Simulation summary

Hf2Ir2Co2InGa in P-4m2 by PBEsol → formation enthalpy -0.57 eV per atom